formula & symmetry & theory & modulus of rigidity (Hill average) [GPa] & E_VRH [GPa] & second-order elastic constant C11 [GPa] & second-order elastic constant C12 [GPa] & second-order elastic constant C13 [GPa] & second-order elastic constant C33 [GPa] \\
\hline
Ti3Pd3Ge2Si & P-62m & SevenNet-l3i5 (machine-learned potential) & 51.11 & 137.4 & 204.0 & 100.3 & 127.6 & 205.3 \\